Within rev-vdW-DF2, orthorhombic Cr2SbBr2I (space group Pmm2, #25) (remark: doubtful) is found to have a density of states within about 0.2 eV of the Fermi level of 0.526 states/eV per atom. The (010) surface of orthorhombic intermetallic LaAu (space group Cmcm, #63) (t_film = 17.0 Å) was studied in PET-OMat-S (machine-learned potential), where its surface energy equals 0.55 J/m2.